Calculated properties

BEEF-vdW predicts that a (100)-oriented tetragonal LaZnPO surface (P4/nmm) (6.0 Å film) has an ionization potential of 4.03 eV. DFT (r2SCAN) gives the (11-20) surface of VO (R-3m) (5.3 Å film) (remark: doubtful) an ionization potential of 2.91 eV.